Computed values

At the r2SCAN with spin–orbit coupling level, V12FeSn3 (space group Pmmm) shows an orbital moments (spins along b, Fe) of 0.041 μB and an orbital moments (spins along a, Fe) of 0.036 μB. At the r2SCAN with spin–orbit coupling level, orthorhombic vanadium chromium germanide V12CrGe3 (space group Pmmm, orthorhombic) shows an orbital moments (spins along c, Cr) of -0.012 μB. According to r2SCAN with spin–orbit coupling, tetragonal V2Co2Au intermetallic (space group P4/mbm, tetragonal) has an orbital moments (spins along c, V) of 0.002 μB, an orbital moments (spins along c, Co) of 0.035 μB, an orbital moments (spins along [110], V) of -0.001 μB and an orbital moments (spins along [110], Co) of 0.035 μB. According to r2SCAN with spin–orbit coupling, tetragonal CrNi9Cu2 intermetallic (space group P4/mmm, tetragonal) has an orbital moments (spins along c, Cr) of 0.006 μB and an orbital moments (spins along a, Cr) of 0.010 μB. According to r2SCAN with spin–orbit coupling, hexagonal MnNi3 intermetallic (space group P63/mmc, hexagonal) has an orbital moments (spins along c, Mn) of 0.014 μB and an orbital moments (spins along a, Mn) of 0.013 μB. According to r2SCAN with spin–orbit coupling, tetragonal V3RhIr2 intermetallic (space group P4/mmm, tetragonal) has an orbital moments (spins along c, Ir) of -0.002 μB. According to r2SCAN with spin–orbit coupling, BaCoZnGa2 (space group P4/mmm) has an orbital moments (spins along c, Ba) of -0.002 μB and an orbital moments (spins along a, Ba) of -0.003 μB. At the r2SCAN with spin–orbit coupling level, cubic cesium magnesium manganese chloride Cs2MgMnCl6 (space group Fm-3m, cubic) shows an orbital moments (spins along c, Mn) of 0.005 μB and an orbital moments (spins along a, Mn) of 0.005 μB. According to r2SCAN with spin–orbit coupling, monoclinic NiRhPd4 intermetallic (space group C2/m, monoclinic) has an orbital moments (spins along [0.44 0 1], Ni) of 0.074 μB, an orbital moments (spins along [0.44 0 1], Rh) of 0.094 μB and an orbital moments (spins along [−0.18 0 1], Rh) of 0.082 μB. At the r2SCAN with spin–orbit coupling level, Fe2Pd7Cu2 (space group C2/m) shows an orbital moments (spins along [−0.97 0 1], Fe) of 0.060 μB, an orbital moments (spins along [−0.97 0 1], Cu) of 0.003 μB and an orbital moments (spins along b, Fe) of 0.058 μB. According to r2SCAN with spin–orbit coupling, tetragonal Rb2MoBr2F4 (space group I4/mmm, tetragonal) has an orbital moments (spins along c, Mo) of -0.005 μB, an orbital moments (spins along c, Br) of 0.002 μB, an orbital moments (spins along a, Mo) of -0.085 μB and an orbital moments (spins along a, Br) of 0.002 μB. At the r2SCAN with spin–orbit coupling level, hexagonal YFe3Co2 intermetallic (space group P6/mmm, hexagonal) shows an orbital moments (spins along c, Y) of -0.032 μB, an orbital moments (spins along c, Fe) of 0.044 μB, an orbital moments (spins along a, Y) of -0.011 μB and an orbital moments (spins along a, Fe) of 0.053 μB.